- amorphous InGaZnO4 (cooled at 270 K/ps), O atom (bonded to 1 Ga and 2 Zn; 2.77 Å from the defect) at an O vacancy (charge +2; the missing O was bonded to 1 In, 1 Ga and 1 Zn; nearest metals Zn at 2.0 Å, In at 2.3 Å, Ga at 2.5 Å, Zn at 3.1 Å and In at 3.3 Å): LAK on r²SCAN geometries (remark: such values missed their lab check; a learned potential made the glass) quadrupole coupling C_Q of ¹⁷O 4.33 MHz
- Si DB backed by three Si atoms near the Si(001)/HfSiO4 interface, depth 0.7 Å in the Si, upper (001) face against HfSiO4, interface 1: HSE (remark: one site in one model; this method failed its lab check) transition level above valence band of Si (+1/0) 0.11 eV, transition level below conduction band of Si (+1/0) 1.01 eV, transition level above valence band of amorphous HfSiO4 (+1/0) 2.88 eV, transition level below conduction band of amorphous HfSiO4 (+1/0) 3.02 eV, transition level above valence band of Si (0/-1) 0.93 eV, transition level below conduction band of Si (0/-1) 0.20 eV
- OH-terminated amorphous Al2O3 (7.2 OH nm⁻²), C atom (bonded to H, 2 C and Co; one of 5 alike) of intact adsorbed CoCp(CO)2, at a coverage of 0.90/nm²: PBEsol ΔSCF on r²SCAN+rVV10 geometries (remark: its lab check passed, but had no case like this; one small patch, and a learned potential made the glass; the surface is metastable, as it has a lower form) core-level C 1s binding energy (from the vacuum level of the adsorbate-free surface, calibrated to one measured line) 290.84 eV
- a regular O atom near the interface of amorphous Al2O3 on amorphous In3GaZn2O8, 4.2 Å into the amorphous In3GaZn2O8 from interface 2, total charge +1, reaction: O-H → H on another O, sought towards the channel's middle: r²SCAN (remark: one path at one site in one model; the products have a lower arrangement; not checked against measurements) reverse barrier 0.43 eV, reaction energy (final less initial state) -0.22 eV
- the gas-phase dissociative ionization e⁻ + SiClBr → SiCl⁺ + Br + 2 e⁻: B2GP-PLYP-D3(BJ)//ωB97X-D3(BJ) (remark: not checked against measurements) thermochemical threshold energy at 0 K 10.97 eV
- (-111) face of bare monoclinic ZrO2, ordered monolayer of the carboxylic acid C5H10O2 (R-COOH → RCOO* + H*, R = butyl, H* on a surface anion), molecular coverage 4.51 nm⁻², 2 per periodic cell: rev-vdW-DF2 (remark: this kind of calculation missed its lab check) monolayer thickness (from the uncoated surface's top atom to the molecules', not counting H) 6.5 Å
- amorphous indium gallium zinc oxide with an atomic ratio of In:Ga:Zn = 3:1:2, O atom (neighbours Zn at 1.98 Å (which has 4 O), In at 2.13 Å (6 O), In at 2.19 Å (6 O), In at 2.23 Å (5 O)), undefected host, quenched structure no. 2: r²SCAN ΔSCF (remark: not checked against measurements; a learned potential made the glass) core-level O 1s binding-energy shift (relative to its element's mean in the defect-free film) -0.52 eV
- gas-phase reaction BEt3 + NH3 → BEt2(NH2) + C2H6: transition-state theory on CCSD(T)//PBE0-D3(BJ) (remark: not checked against measurements; the barrier from the reactants' complex may be much higher) log10 of the rate per molecule in s⁻¹ under 100 Pa of the co-reactant (200 °C) -8.3, log10 of the rate per molecule in s⁻¹ under 100 Pa of the co-reactant (300 °C) -6.4, log10 of the rate per molecule in s⁻¹ under 100 Pa of the co-reactant (400 °C) -5.0
- wurtzite Al0.67Sc0.33N with Y on 16.7% of the cation sites, (0001) film at -2% biaxial strain, one quasi-random Al24Sc16Y8N48 cell: HSE06 on r²SCAN+rVV10 geometries (remark: this method missed its lab check) calculated band gap (counting any defect levels) 4.08 eV
- aqueous cleavage of the Si-N bond of Si(NH2)2-NH in the ring Si(NH2)2NH(SiH2NH)2 (a cluster model of silicon nitride) by water, 3 additional explicit water molecules, pure water, associative mechanism: r²SCAN-D4/SMD//B3LYP-D4 (remark: this method missed its lab check; in ωB97M-V/SMD it lies below a neighboring minimum, so is no barrier from that side) Gibbs energy of the third transition state relative to the separated reactants (Si-N breaks and H transfer, 25 °C) 15.0 kJ/mol
- Cu(111) (clean surface), tetrakis(dimethylamido)hafnium adsorbed on a full inhibitor layer of 3-hexyne (bound by hexyne → C6H9* + ½ H2; 2.7 per nm²), surface cell area 1.48 nm²: transition-state theory on optB88-vdW//r²SCAN+rVV10 (remark: not checked against measurements; with estimated vibrations) log10 of the rate constant of molecular desorption in s⁻¹ (150 °C) 10.4, log10 of the rate constant of molecular desorption in s⁻¹ (250 °C) 12.1
- aqueous-phase H2O2 oxidation of the Si-H bond in Si(OH)F2-H, with 3 extra water molecules treated explicitly, 1 mol L⁻¹ etchant, oxidation via a multistep mechanism: r²SCAN-D4/SMD//B3LYP-D4 (remark: this method missed its lab check; the change with temperature is unreliable) log10 of the Eyring rate per bond in s⁻¹ (80 °C, 1 mol/L of etchant) 4.1
- [ZrCl2(OH)2(H2O)2] in water, singlet state, distorted octahedral geometry: ωB97M-V/SMD//B3LYP-D4 with no outer waters HOMO energy -10.283 eV, LUMO energy (may be a diffuse state) 0.486 eV, continuum solvation energy -161.7 kJ/mol, dipole moment 14.02 D
- interstitial Se inside the layer of free-standing Janus 2H-WSSe monolayer: rev-vdW-DF2 (remark: the same atoms are lower as another defect; not checked against measurements) formation energy when neutral (from solid Se) 6.56 eV
- cyclo[CCCH2CH2CHCHCH2CH2]_ad + O_ad → cyclo[CCCH2CH2CHCHCH2CH]_ad + OH_ad on the (0001) surface of Ru: rev-vdW-DF2 (remark: this method missed its lab check) activation barrier from the separately adsorbed reactants 1.41 eV
- Si on Ti's site in a stack of monoclinic HfO2(001) between Ti3AlC(001) electrodes, in the electrode's outer plane at interface 1, at a site bonded to 4 Al + 1 C + 1 O, 7.5×10¹³ per cm²: LAK (remark: one site in one model; includes another atom's leaving its site; far spins add noise; not checked against measurements) formation energy at the electrode's Fermi level (against Si and hcp Ti) 1.79 eV
- gas-phase reaction WO(NEt2)4 → WO(NEt2)3 + NEt2: PBE0-D3(BJ) W-N distance to the leaving ligand in the reactant 1.997 Å, total Wiberg-Mayer bond order to the leaving ligand 0.88, relaxed force constant of the bond that breaks 304 N/m, Bader charge on the leaving ligand in the reactant -0.45 e, electronic dissociation energy to unrelaxed fragments 364 kJ/mol
- the gas-phase dissociation MoCl3(NEtMe)⁺ → MoCl3 + NEtMe⁺ (rearranged): ωB97M-V//ωB97X-D3(BJ) (remark: not checked against measurements) dissociation energy at 0 K 0.40 eV
- gas-phase dissociation IrCp(CO)(OH2)⁺ → Ir(CO)(OH2) + Cp⁺: ωB97M-V//ωB97X-D3(BJ) (remark: not checked against measurements) dissociation energy at 0 K 5.00 eV
- HfZrO4 (space group P-1), Au on Hf's site, an ordered alloy, with the pure elements as reservoirs: r²SCAN with HSE06 band edges (remark: not checked against measurements) formation energy with Fermi level in mid gap 11.68 eV, most stable charge with Fermi level in mid gap -1 e
- amorphous indium gallium zinc oxide with an atomic ratio of In:Ga:Zn = 2:1:1, Ga atom (bonded to 5 O; to 4 O without the defect; 3.09 Å from the defect) at interstitial H (charge -1; as a hydroxyl; nearest metals Ga at 2.4 Å, In at 2.5 Å, In at 2.6 Å, Zn at 2.7 Å and In at 3.0 Å): r²SCAN (remark: not checked against measurements; a learned potential made the glass; it may ionize in a larger cell; metals trap two of the electrons, and in HSE06 such forms are almost never as stable as charge +1; without the cell's charged background, about 0.2 eV higher per unit of positive charge; with the core hole its sign may differ) initial-state Ga 1s binding-energy shift (relative to its element's mean in the defect-free film) 0.14 eV, initial-state Ga 1s binding-energy shift (relative to the same atom without the defect) 0.00 eV
- H-elimination step cyclo[C(CH2)CHCHCHCH]* → cyclo[C(CH)CHCHCHCH]* + H* on an Rh(111) slab: optB88-vdW//rev-vdW-DF2 (remark: not checked against measurements) reaction energy (each species adsorbed separately) 0.59 eV
- Sn-substituted anatase TiO2 (7 Sn on Ti sites per 8 formula units), one SQS supercell relaxed to zero stress, P-42m symmetry, parent anatase axes, a ≤ b: PBEsol on r²SCAN+rVV10 geometries (remark: not checked against measurements) mean Born effective charge of O along a -2.19 e, mean Born effective charge of O along b -2.19 e, mean Born effective charge of O along c -2.15 e
- gas-phase reaction Si(CH3)3(NHSi(CH3)3) + SiH(OSiH3)3 → SiH(CH3)3 + Si(CH3)3(NHSi(OSiH3)3), second reactant: a molecular model of a hydride; surface modeled: silica: ωB97M-V//ωB97X-D3(BJ) Eckart tunneling factor at the highest transition state (100 °C) 1, Eckart tunneling factor at the highest transition state (200 °C) 1, Eckart tunneling factor at the highest transition state (300 °C) 1, Eckart tunneling factor at the highest transition state (400 °C) 1
- Si0.5Ge0.5(100)-(2×1) with one F per dimer atom, etch step F2(g) → F (on a further Ge) + F (on its neighbour Ge and a further Ge), with the surface's Ge-Ge parted (the first reaction of F2 near the Si-Ge back bond of (*Ge)(*Si)SiF2; once the site has reacted with 1 F2), Si centre initially coordinated by F at 1.59 and 1.59 Å, Si at 2.34 Å and Ge at 2.38 Å, 1.22 nm² supercell: HSE06-D3(BJ)//r²SCAN+rVV10 (remark: not checked against measurements; one random arrangement of the alloy) adsorption energy before reaction (negative if bound) -0.03 eV, reaction energy (from the separated reactants to the product) -4.34 eV
- polar orthorhombic (Pca21) ZrO2 with Y on 6.25% of the cation sites, compensating vacancies on 1.56% of the O sites and uncompensated vacancies on 3.12% of the O sites, stress-free, one quasi-random Zr30Y2O61 cell, uniform polarization reversal with oxygen crossing the cation planes, through Pbcm: r²SCAN+rVV10 (remark: this method missed its lab check; real films switch at far lower fields) intrinsic coercive field from the path's steepest slope (forward) 13.0 MV/cm, intrinsic coercive field from the path's steepest slope (backward) 11.7 MV/cm
- pyridine adsorbed on α-cristobalite SiO2(101) with 4.9 F per nm², molecular adsorption, coverage 0.61 nm⁻²: RPA@PBEsol//r²SCAN+rVV10 (remark: not checked against measurements) adsorption energy (negative if bound) -0.43 eV
- scandium trialuminide (space group Pm-3m), unsupported (100) film with a thickness of 0.61 nm, made, 3 atomic layers, Al-terminated on both sides, ordered F adlayer of 6 atoms/nm² on the top surface: PBEsol on rescaled r²SCAN geometries (remark: not checked against measurements) adsorption energy per F atom (against ½ F2, negative if bound, without zero-point energy) -4.31 eV
- gaseous BMe2(PH3), name: dimethyl(phosphine)boron: CCSD(T)//ωB97X-D3(BJ) (remark: not checked against measurements) vertical ionization energy 6.00 eV, adiabatic ionization energy 5.53 eV, adiabatic electron affinity 0.45 eV, anion vertical detachment energy 2.34 eV
- zinc-blende indium antimonide, Cr-on-In substitution: HSE distance from the Cr atom to its nearest neighbour, Sb (charge 0) 2.70 Å, displacement of the Cr atom from the lattice site (charge 0) 0.01 Å, distance from the Cr atom to its nearest neighbour, Sb (charge -1) 2.71 Å, displacement of the Cr atom from the lattice site (charge -1) 0.04 Å
- bare TiN(100), ordered monolayer of the thiol C4H10S (R-SH → RS* + ½ H2, R = butyl), 3.74 molecules per nm², 1 per cell: rev-vdW-DF2 (remark: this kind of calculation missed its lab check; such changes were mostly too negative) change in work function on coating 0.86 eV
- adsorbed Al(CH3)I2 on Mo(110): r²SCAN+rVV10//rev-vdW-DF2 (remark: the same calculation in rev-vdW-DF2 missed its lab check on binding energies; a bond is so stretched that an adsorbate may be little more than its pieces; a pose with a barely broken bond is lower; some starts fell apart, so it may be short-lived) harmonic free energy of adsorption at 10 Pa (200 °C) -3.16 eV, harmonic free energy of adsorption at 10 Pa (300 °C) -2.88 eV, harmonic free energy of adsorption at 10 Pa (400 °C) -2.61 eV